Simulation summary

N on O's site with added H near the interface of amorphous SiO2 on amorphous InGaZnO4, 6.5 Å into the amorphous InGaZnO4 from interface 1
functional: HISS
remark: one site in one model; the passivant doesn't stay bonded at the defect; includes a wider rearrangement of the stack; an unsure charge correction; the same calculation in HSE06 missed its lab check
(+6/+5) charge transition level above the VBM of amorphous InGaZnO$_4$: 2.23 eV